First-principles data

| crystal | space group | method | result |
|---|---|---|---|
| AlCePt2Si | P4/nmm, #129 | DFT (r2SCAN) | cerium 5d density of states at the Fermi energy per eV per cerium atom 0.68; cerium 4f density of states at the Fermi energy per eV per cerium atom 0.93; platinum 5d density of states at the Fermi energy per eV per platinum atom 0.31; aluminum 3p density of states at the Fermi energy per eV per aluminum atom 0.42; silicon 3p density of states at the Fermi energy per eV per silicon atom 0.40 |
| AgPdY | Cmcm, #63 | DFT (r2SCAN) | yttrium 4d density of states at the Fermi energy per eV per yttrium atom 0.76; palladium 4d density of states at the Fermi energy per eV per palladium atom 0.10; silver 4d density of states at the Fermi energy per eV per silver atom 0.071 |
| CaCu5 | P6/mmm, #191 | DFT (r2SCAN) | calcium 3d density of states at the Fermi energy per eV per calcium atom 0.39; copper 3d density of states at the Fermi energy per eV per copper atom 0.11 |
| Cu3Sn | Cmcm, #63 | DFT (r2SCAN) | copper 3d density of states at the Fermi energy per eV per copper atom 0.077; tin 5s density of states at the Fermi energy per eV per tin atom 0.056; tin 5p density of states at the Fermi energy per eV per tin atom 0.39 |
| BaAgF4 | Cmcm | DFT (r2SCAN) | silver 4d density of states at the Fermi energy per eV per silver atom 0.85; barium 5d density of states at the Fermi energy per eV per barium atom 0.007; fluorine 2p density of states at the Fermi energy per eV per fluorine atom 0.16 |
| MgRhSn | P-62m, #189 | DFT (r2SCAN) | rhodium 4d density of states at the Fermi energy per eV per rhodium atom 0.52; tin 5s density of states at the Fermi energy per eV per tin atom 0.066; tin 5p density of states at the Fermi energy per eV per tin atom 0.44 |
| SrYGa4 | I-4m2 | DFT (r2SCAN) | strontium 4d density of states at the Fermi energy per eV per strontium atom 0.50; yttrium 4d density of states at the Fermi energy per eV per yttrium atom 1.00; gallium 4s density of states at the Fermi energy per eV per gallium atom 0.016; gallium 4p density of states at the Fermi energy per eV per gallium atom 0.35 |
| Co5InAl4 | P4/mmm | DFT (r2SCAN) | cobalt 3d density of states at the Fermi energy per eV per cobalt atom 0.36; indium 5s density of states at the Fermi energy per eV per indium atom 0.011; indium 5p density of states at the Fermi energy per eV per indium atom 0.13; aluminum 3p density of states at the Fermi energy per eV per aluminum atom 0.085 |
| PbPd2Tb2 | P4/mbm, #127 | DFT (r2SCAN) | terbium 5d density of states at the Fermi energy per eV per terbium atom 0.71; palladium 4d density of states at the Fermi energy per eV per palladium atom 0.13; lead 6s density of states at the Fermi energy per eV per lead atom 0.027; lead 6p density of states at the Fermi energy per eV per lead atom 0.42 |
| Sr2LaCoMnO7 | Cm | r2SCAN+U | strontium 4d density of states at the Fermi energy per eV per strontium atom 0.005; lanthanum 5d density of states at the Fermi energy per eV per lanthanum atom 0.009; lanthanum 4f density of states at the Fermi energy per eV per lanthanum atom 0.003; cobalt 3d density of states at the Fermi energy per eV per cobalt atom 0.24; manganese 3d density of states at the Fermi energy per eV per manganese atom 0.37; oxygen 2p density of states at the Fermi energy per eV per oxygen atom 0.086 |
| Ba3Cu6La3O14 | Fmm2, #42 | DFT (r2SCAN) | barium 5d density of states at the Fermi energy per eV per barium atom 0.008; lanthanum 5d density of states at the Fermi energy per eV per lanthanum atom 0.006; lanthanum 4f density of states at the Fermi energy per eV per lanthanum atom 0.003; copper 3d density of states at the Fermi energy per eV per copper atom 0.11; oxygen 2p density of states at the Fermi energy per eV per oxygen atom 0.049 |
| F9Rb3Zn2 | R-3c, #167 | DFT (r2SCAN) | zinc 3d density of states at the Fermi energy per eV per zinc atom 1.11; fluorine 2p density of states at the Fermi energy per eV per fluorine atom 0.83 |
| Ge2RuSc | Pbam, #55 | DFT (r2SCAN) | scandium 3d density of states at the Fermi energy per eV per scandium atom 0.49; ruthenium 4d density of states at the Fermi energy per eV per ruthenium atom 0.71; germanium 4s density of states at the Fermi energy per eV per germanium atom 0.025; germanium 4p density of states at the Fermi energy per eV per germanium atom 0.21 |
| AlIrRh2 | I4/mmm, #139 | DFT (r2SCAN) | rhodium 4d density of states at the Fermi energy per eV per rhodium atom 0.44; iridium 5d density of states at the Fermi energy per eV per iridium atom 0.61; aluminum 3p density of states at the Fermi energy per eV per aluminum atom 0.11 |
| Pd5SrTe2 | Immm, #71 | DFT (r2SCAN) | strontium 4d density of states at the Fermi energy per eV per strontium atom 0.37; palladium 4d density of states at the Fermi energy per eV per palladium atom 0.43; tellurium 5s density of states at the Fermi energy per eV per tellurium atom 0.046; tellurium 5p density of states at the Fermi energy per eV per tellurium atom 0.54 |
| K3SrAc2O6 | C2/m | DFT (r2SCAN) | strontium 4d density of states at the Fermi energy per eV per strontium atom 0.063; actinium 6d density of states at the Fermi energy per eV per actinium atom 0.056; actinium 5f density of states at the Fermi energy per eV per actinium atom 0.096; oxygen 2p density of states at the Fermi energy per eV per oxygen atom 0.78 |
| FeMo4Ta5 | P4/mmm, #123 | DFT (r2SCAN) | tantalum 5d density of states at the Fermi energy per eV per tantalum atom 0.35; molybdenum 4d density of states at the Fermi energy per eV per molybdenum atom 0.53; iron 3d density of states at the Fermi energy per eV per iron atom 0.52 |
| Pd4AgBi | C2/m | DFT (r2SCAN) | palladium 4d density of states at the Fermi energy per eV per palladium atom 0.31; silver 4d density of states at the Fermi energy per eV per silver atom 0.067; bismuth 6s density of states at the Fermi energy per eV per bismuth atom 0.080; bismuth 6p density of states at the Fermi energy per eV per bismuth atom 0.48 |
| GePd4Si3Y2 | P-4m2, #115 | DFT (r2SCAN) | yttrium 4d density of states at the Fermi energy per eV per yttrium atom 0.66; palladium 4d density of states at the Fermi energy per eV per palladium atom 0.26; germanium 4s density of states at the Fermi energy per eV per germanium atom 0.10; germanium 4p density of states at the Fermi energy per eV per germanium atom 0.24; silicon 3p density of states at the Fermi energy per eV per silicon atom 0.41 |
| Pd4Sb3ScSr2 | P-4m2, #115 | DFT (r2SCAN) | strontium 4d density of states at the Fermi energy per eV per strontium atom 0.51; scandium 3d density of states at the Fermi energy per eV per scandium atom 1.07; palladium 4d density of states at the Fermi energy per eV per palladium atom 0.33; antimony 5s density of states at the Fermi energy per eV per antimony atom 0.042; antimony 5p density of states at the Fermi energy per eV per antimony atom 0.58 |
| NiOBr | P4/nmm | r2SCAN+U+rVV10 | nickel 3d density of states at the Fermi energy per eV per nickel atom 0.11; oxygen 2p density of states at the Fermi energy per eV per oxygen atom 0.26; bromine 4p density of states at the Fermi energy per eV per bromine atom 0.53 |
| CaIr4Si3 | P4/mmm | DFT (r2SCAN) | calcium 3d density of states at the Fermi energy per eV per calcium atom 0.22; iridium 5d density of states at the Fermi energy per eV per iridium atom 0.32; silicon 3p density of states at the Fermi energy per eV per silicon atom 0.20 |
| NZn2Zr4 | Fd-3m, #227 | DFT (r2SCAN) | zirconium 4d density of states at the Fermi energy per eV per zirconium atom 1.10; zinc 3d density of states at the Fermi energy per eV per zinc atom 0.025; nitrogen 2p density of states at the Fermi energy per eV per nitrogen atom 0.081 |
| CuAu4Ge | C2/m | DFT (r2SCAN) | copper 3d density of states at the Fermi energy per eV per copper atom 0.11; gold 5d density of states at the Fermi energy per eV per gold atom 0.092; germanium 4s density of states at the Fermi energy per eV per germanium atom 0.096; germanium 4p density of states at the Fermi energy per eV per germanium atom 0.49 |